Calculations on ordered Sn0.25Ge0.75O2 (C2/m, no. 12) (-0.5% uniaxial deformation along [001]) with LDA yield a cell volume per atom of 9.8 Å³/atom.